| crystal | symmetry | functional | net magnetic moment μ [μB/atom] |
|---|---|---|---|
| Co₄F₁₅ | P1 | r2SCAN+U | 0.3 |